Computed values

La2AsTe (R-3m) | PBEsol | elastic Debye temperature θD 247.3 K